Calculated properties

compound  space group  functional  remark  result
film of NiSi on BP(001)  -  r2SCAN  -  γ$_{int}$ 1.29 J/m2
Ta4NiP  P4/mcc  r2SCAN  -  K$_0$ 235 GPa
WC-type MoP(10$\bar{1}$1) on rock-salt CdO(100), lattice match 2  -  r2SCAN+rVV10  this method failed a lab check: work of separation  separation work 1.60 J/m2
P63/mmc Zr(0001) on P63/mmc CuS(0001)  -  r2SCAN+rVV10  -  separation work 4.59 J/m2; shortest interfacial contact distance 2.38 Å; contact potential difference Φ(Zr) − Φ(CuS) 0.632 eV
In$_{0.1875}$Ga$_{0.8125}$As$_{0.6875}$Sb$_{0.3125}$/Al$_{0.4375}$Ga$_{0.5625}$As$_{0.4375}$Sb$_{0.5625}$ heterojunction, (001) orientation, at the in-plane lattice constant of InP  -  HSE06 + SOC  -  conduction band step from In$_{0.1875}$Ga$_{0.8125}$As$_{0.6875}$Sb$_{0.3125}$ to Al$_{0.4375}$Ga$_{0.5625}$As$_{0.4375}$Sb$_{0.5625}$ 0.683 eV; valence band step from Al$_{0.4375}$Ga$_{0.5625}$As$_{0.4375}$Sb$_{0.5625}$ to In$_{0.1875}$Ga$_{0.8125}$As$_{0.6875}$Sb$_{0.3125}$ 0.0315 eV; calculated band gap of In$_{0.1875}$Ga$_{0.8125}$As$_{0.6875}$Sb$_{0.3125}$ 0.569 eV; calculated band gap of Al$_{0.4375}$Ga$_{0.5625}$As$_{0.4375}$Sb$_{0.5625}$ 1.28 eV
fcc Al(100)/cubic In$_2$O$_3$(110) Schottky contact  -  r2SCAN+rVV10 with HSE06 band edges  this method failed a lab check: a barrier's change between two metals on one substrate  electron barrier height -0.549 eV; hole barrier height 3.15 eV
Sn(100) on ZnO(11−20) (wurtzite structure)  -  r2SCAN+rVV10 with HSE06 band edges  -  electron barrier height -0.0530 eV
cubic CaS(100) on tetragonal Rb$_2$HgO$_2$(001), lattice match 2  -  r2SCAN+rVV10  -  separation work 0.264 J/m2; shortest interfacial contact distance 2.26 Å; interface dipole (ID) 1.45 eV